First-principles data

Calculations on W incorporated on the In sublattice in ordered In0.25Al0.75As (P-43m) (ordered alloy) with r2SCAN yield a d_min(W–As), q = +1 of 2.48 angstrom and an off-centre displacement of the W atom at charge +1 of 0.01 angstrom.

With HSE06, we obtain for W incorporated on the Ga sublattice in luzonite Ga0.75Al0.25As (P-43m) (ordered alloy) a d_min(W–As), q = 0 of 2.45 angstrom, an off-centre displacement of the W atom at charge 0 of 0.01 angstrom, a d_min(W–As), q = -1 of 2.44 angstrom and an off-centre displacement of the W atom at charge -1 of 0.02 angstrom.

With DD-RSH-CAM, we obtain for W on Al's site in Al2SbAs (P-4m2) (an ordered alloy) a d_min(W–As), q = +1 of 2.48 angstrom, an off-centre displacement of the W atom at charge +1 of 0.11 angstrom, a d_min(W–As), q = 0 of 2.52 angstrom and an off-centre displacement of the W atom at charge 0 of 0.25 angstrom.